Within LAK on r²SCAN geometries, an H atom (neighbours Ga at 1.56 Å (which has 3 O); nearest O at 2.37 and 2.48 Å) at an O vacancy holding two H (charge 0; as two H on metals; the missing O was bonded to 2 Ga and 1 Zn; nearest metals Ga at 1.8 Å, Ga at 2.4 Å, Zn at 2.6 Å, Ga at 3.0 Å and Ga at 3.6 Å) in amorphous indium gallium zinc oxide with an atomic ratio of In:Ga:Zn = 1:4:1 (remark: such values missed their lab check, which had only other elements; a learned potential made the glass; includes a lasting rearrangement of the glass) is found to have a C_Q(²H) of 0.077 MHz and an asymmetry ηQ of the quadrupole coupling tensor of 0.15.
A Sn–vacancy defect pair (Sn_Ge–Va_Si) in zinc-blende SiGe (F-43m, cubic) (an ordered alloy, charge +1, spin 1/2, about Cs symmetry, nucleus: Si with 3 Ge at 2.39 to 2.44 Å and 1 Sn at 2.71 Å, 4.37 Å from the atom with the most spin, mean of 2 alike) was studied in DD-PBE0 on HSE06 geometries (remark: sensitive to the k-mesh), where its spin density integrated over the atom's Voronoi cell equals 0.012 electrons.
gaseous SiMe2I (name: iododimethylsilicon) was studied in G0W0@ωB97X-D3(BJ)//ωB97X-D3(BJ) (remark: not checked against measurements), where its BE of occupied level 13 (levels counted from the highest, degeneracies grouped) equals 22.6 eV and its BE of occupied level 14 (levels counted from the highest, degeneracies grouped) equals 23.1 eV.
(CH3)2NNH2 on the hfac-covered Ru(0001) surface (1.3 hfac nm⁻²) (1.59 nm² cell, hfac: hexafluoroacetylacetonate) was studied in rev-vdW-DF2, where its shortest N–Ru bond length between adsorbate and surface equals 2.15 Å, its intra-adsorbate C–N bond length equals 1.48 Å and its adsorbate N–N bond length equals 1.48 Å.
A Cl atom (in ClMoO2; bonded to Mo) of the adsorbed product of the step MoO2Cl2 → MoO2Cl* + Cl* on Mo(110) surface with a 1/2 ML (2×1) oxygen overlayer in threefold sites (θ = 0.89 nm⁻²) was studied in r²SCAN ΔSCF on r²SCAN+rVV10 geometries (remark: not checked against measurements; the product may have lower forms), where its ΔBE(Cl 2p3/2) vs. Cl bonded to Mo in MoO2Cl2(g) (adsorbate-free surface work function Φ added) equals -3.37 eV, its Cl 2p3/2 BE shift, initial-state part (adsorbate-free surface WF added, reference: Cl bonded to Mo in gas-phase MoO2Cl2) equals -0.95 eV and its Cl 2p3/2 BE shift due to final-state effects, referenced to Cl bound to Mo in MoO2Cl2 vapor (WF of the adsorbate-free surface added to the BE) equals -2.42 eV.
a regular Si-Si bond near the interface of SiO2 on Si0.75Ge0.25(001) strained to Si (1.6 Å into the Si0.75Ge0.25 from interface 1, total charge 0, reaction: Si-Si + H2S → Si-SH + H-Si) was studied in HISS (remark: one path at one site in one model; an end point may not be fully relaxed; the products have a lower arrangement; not checked against measurements), where its EFS − E(site⁰) − E(H2S, gas) equals 2.05 eV.
a V_O–2F complex near the a-SiO2/β-Ga2O3(-201) interface (1.0 Å into β-Ga2O3 from interface 1) was studied in HISS (remark: one site in one model; not checked against measurements), where its binding energy of 2 F relative to free atoms (positive = bound), in charge state +1 before and after equals 8.72 eV, its binding energy of 2 F relative to free atoms (positive = bound), in charge state 0 before and after equals 11.42 eV, its binding energy (positive if bound) relative to 2 free F atoms (Fermi level at the VBM of β-Ga2O3) equals 4.04 eV, its binding energy (positive if bound) relative to 2 free F atoms (Fermi level at mid-gap of β-Ga2O3) equals 7.88 eV and its binding energy (positive if bound) relative to 2 free F atoms (Fermi level at the CBM of β-Ga2O3) equals 11.42 eV.
Within r²SCAN, a Mn-on-Ge substitution (Mn_Ge) in quartz-type germania is found to have a number of unpaired electrons (q = +2) of 1, a number of unpaired electrons (q = +1) of 2, a number of unpaired electrons (q = 0) of 3, a number of unpaired electrons (q = -1) of 4, a Mn local moment for q = +2 (PAW sphere) of 0.98 μB and a Mn local moment for q = +1 (PAW sphere) of 1.70 μB.
A Hf–Mg defect pair (Hf_Ga–Mg_Ga) in β-gallium(III) oxide (lowest formation energy configuration for each q) was studied in HSE (remark: the supercell may bias an open shell's anisotropy; not checked against measurements), where its strain derivative of the defect formation energy, dE_f/dε, for biaxial tension in the (001) plane, q = +1, EF at the VBM equals -182 meV/% and its linear coefficient of E_f(ε) for uniaxial stress in the [100] direction, ε > 0 in tension, charge state +1, εF at the VBM equals -40 meV/%.
Within r²SCAN with HSE06 band edges, a vanadium-on-Mg substitution in normal spinel magnesium aluminum oxide (remark: such peaks were too low in GaN; this method missed its lab check on levels) is found to have an Eem (radiative e⁻ capture, initial charge +2) of 3.43 eV.
Within HSE, a Si atom (bonded to 3 N at 1.75 to 1.83 Å and 1 Si at 2.57 Å; 1.3 Å from the defect's centre; 3.3 Å into the amorphous Si3N4 from the interface at the N face (000-1) of GaN) at an N vacancy (charge +1; 4.0 Å into the amorphous Si3N4 from the interface at the N face (000-1) of GaN) in a stack of Si3N4 on the polar planes of GaN (remark: one small model of the interface) is found to have a q_Si (IAO, ground state) of 0.92 e.
An O atom (neighbours In at 2.11 Å (which has 4 O), In at 2.15 Å (6 O), In at 2.18 Å (5 O), In at 2.38 Å (6 O)) in amorphous In-Zn mixed oxide with a molar In-to-Zn ratio of 5:1 (melt-quench model no. 1, without defects, 1 eV smearing, energy calibration from the experimental ZnO peak position) was studied in LAK with a full core hole on r²SCAN geometries (remark: such values missed their lab check; a learned potential made the glass), where its rising-edge energy at 0.25 Mb in the O K-edge absorption spectrum equals 531.85 eV, its O K-edge XAS centroid (528–548 eV) equals 538.33 eV, its photon energy of the 1st of 2 absorption maxima at the oxygen K edge equals 534.1 eV and its O K-edge NEXAFS peak energy (2nd peak out of 2) equals 536.4 eV.
N on O's site next to Sr on La's site in rhombohedral LaAlO3 (R-3c) (charge +2, C1 symmetry, further mode above the host's phonon bands: the highest of 3, largest on an O with 2 Al and 3 La as neighbours) was studied in r²SCAN, where its harm. freq. equals 860 cm^-1.
A C interstitial defect (C_i) in monoclinic zirconium dioxide (μ_tot(q = -3) = 1 μB, μ_tot(q = -4) = 0 μB, q = -4 in a metastable atomic configuration) was studied in HSE (remark: one charge is never the lowest (negative U); the same atoms are lower as another defect; such values missed their lab check), where its structural relaxation energy of the q = -3 state from the atomic positions of the q = -4 state equals 1.49 eV, its Huang-Rhys parameter for charge state -3, from the relaxed geometry of charge state -4 equals 59, its effective vibrational quantum ħΩ at charge -3 along the generalized coordinate Q between charge states -3 and -4 equals 22 meV, its structural relaxation energy of the q = -4 state from the atomic positions of the q = -3 state equals 1.21 eV, its Huang-Rhys parameter for charge state -4, from the relaxed geometry of charge state -3 equals 50 and its effective vibrational quantum ħΩ at charge -4 along the generalized coordinate Q between charge states -3 and -4 equals 20 meV.
the B/Rh(100) penetration TS (1.7 boron atoms nm⁻², on the path linking the energetically preferred surface and subsurface (to 2.15 Å depth) positions) was studied in rev-vdW-DF2, where its largest shift in a host atom's position equals 1.23 Å and its lattice distortion energy of the host equals 1.69 eV.
An O atom (neighbours Ga at 1.82 Å (which has 4 O), Ga at 1.87 Å (4 O), In at 2.15 Å (5 O)) in amorphous indium gallium zinc oxide with an atomic ratio of In:Ga:Zn = 1:3:2 (melt-quench model no. 7, without defects, 1 eV smearing, energy calibration from the experimental ZnO peak position) was studied in r²SCAN with half a core hole (remark: not checked against measurements; a learned potential made the glass), where its maximum cross-section σ_max of the 1st of 3 O K-edge absorption peaks equals 0.98 Mb, its cross section at the 2nd of 3 maxima in the O K-edge NEXAFS equals 0.98 Mb and its absolute height of the 3rd of 3 oxygen K-edge absorption peaks equals 0.51 Mb.